First-principles data

Q: What does SevenNet-0 (machine-learned potential) give for SnGe2Se3 (I4/mmm)?
A: The lowest ω_opt(Γ) (< 0 if imaginary) is -105.8 1/cm.

Task: estimate the LDA result for ordered ZnS0.5Se0.5 (P3m1, #156).
Answer: lowest ω_opt(Γ) (< 0 if imaginary) 59.95 1/cm

Q: What does PBEsol give for InN?
A: The lowest ω_opt(Γ) (< 0 if imaginary) is 83.64 1/cm.

Task: estimate the WC result for Ru (at 4 GPa).
Answer: lowest ω_opt(Γ) (< 0 if imaginary) 200.6 1/cm

Task: estimate the rigid-ion Morse (force field) result for MgSiO3 (Cm, #8) (remark: doubtful: it relaxed to a cell whose proportions differ from the given one's by over 8%).
Answer: lowest ω_opt(Γ) (< 0 if imaginary) -156.3 1/cm

Task: estimate the PBE+D3(BJ) result for ordered AlP0.5As0.5 (P3m1, #156).
Answer: lowest ω_opt(Γ) (< 0 if imaginary) 85.55 1/cm

Task: estimate the PBEsol result for a sheet of BiSbTe3 (-3% biaxial strain in its plane).
Answer: lowest ω_opt(Γ) (< 0 if imaginary) 43.03 1/cm

Q: What does PET-OMat-S (machine-learned potential) give for Zr4Al2CN (P-3m1, #164)?
A: The lowest ω_opt(Γ) (< 0 if imaginary) is 67.04 1/cm.